1. GaSe, nanosheet: r²SCAN EA 3.42 eV
2. Al<sub>2</sub>CHf<sub>4</sub>N(11-20) slab (space group P-3m1), 8.0 Å film: GGA-PBEsol surface energy per unit area 2.40 J m⁻²